Computed values

an unsupported 6-cation-layer ZrO2 (001) slab cleaved from the tetragonal P42/nmc phase (indexed on a 3.6 × 3.6 × 5.2 Å cell, with 2 × (O added as a peroxide) on each face per 26 Å² cell) was studied in r2SCAN+rVV10 (remark: not checked against measurements), where its surface stress f along the 5.08 Å cell axis (f > 0 for tension) equals -0.33 N/m, its surface stress component perpendicular to the 5.08 Å axis (positive in tension) equals -0.33 N/m and its absolute shear surface stress along the 5.08 Å lattice vector equals 8.88 N/m.